r2SCAN+rVV10 with PBEsol's Born charges and ε∞ predicts that perovskite-type SrTiO<sub>3</sub> in which zirconium replaces 1 of the titanium atoms in 4 formula units ((110) film, +2% biaxial strain, space group P1, pseudocubic axes with a ≤ b, single domain, T = 0 K, constant strain) (remark: this method missed its lab check; for one orientation of the dopants; the cell is polar, so this may be a frozen ferroelectric's response; omits the quantum motion that keeps real SrTiO3 non-polar) has a static relative permittivity ε<sub>r</sub> (lowest principal value) of 44.6, an intermediate principal static relative permittivity of 69.5 and a largest principal static dielectric constant of 85.6.
DFT (LDA) gives an anatase TiO<sub>2</sub> supercell of 8 formula units with 1 La substituting for Ti and 1 F for O (most stable arrangement identified, unstressed, Cm (No. 8), ideal anatase frame with a ≤ b, mechanically clamped monodomain at 0 K) (remark: the same calculation in r2SCAN+rVV10 missed its lab check; a very soft mode makes the permittivity uncertain along one axis; functionals give different space groups; the cell is polar, so this may be a frozen ferroelectric's response) a static relative permittivity ε<sub>r</sub> (lowest principal value) of 25.1, an intermediate principal static relative permittivity of 32.6 and a largest principal static dielectric constant of 80.3.
r2SCAN+rVV10 with PBEsol's Born charges and ε∞ gives anatase-phase TiO<sub>2</sub> with 2 Zn substituted for Ti and 2 O atoms removed in a cell of 8 formula units (lowest-energy config. found, stress = 0, SG P21, ideal anatase axes, a ≤ b, single domain, const. strain, T = 0 K) (remark: this method missed its lab check; the anatase cell is probably only metastable; the anatase cell is partly reconstructed) a static relative permittivity ε<sub>r</sub> (lowest principal value) of 15.1, an intermediate principal static relative permittivity of 19.6 and a largest principal static dielectric constant of 24.0.
DFT (LDA) gives the perovskite phase of SrSnO<sub>3</sub> (single-domain (110) film, -2% biaxial epitaxial strain, Pnma, a<sub>pc</sub> ≤ b<sub>pc</sub>, at 0 K and constant strain) (remark: not checked against measurements) a static relative permittivity ε<sub>r</sub> (lowest principal value) of 13.6, an intermediate principal static relative permittivity of 13.9 and a largest principal static dielectric constant of 15.4.